First-principles data

formula, space group, theory, formation enthalpy [eV per atom]
scheelite thorium orthogermanate, -, HSE, -2.88
monoclinic NiAgF4, "P2/c, monoclinic", r2SCAN+U, -1.78